Compound & Case & Functional & Remark & Energy above the bulk α polymorph (corundum, R$\bar{3}$c) plus free H$_2$O at 0 K [meV per cation] & Polymorph energy difference, parent bulk minus α (corundum, R$\bar{3}$c) [meV per cation] \\
\hline
a free-standing (010) film of 10 cation layers cut from θ (C2/m) Al2O3 & indexed on a 11.8 × 2.9 × 5.6 Å cell, with 3 H2O taken up on each face per 64 Å² cell & r2SCAN on r2SCAN+rVV10 geometries & not checked against measurements & 157.2 & 54.6 \\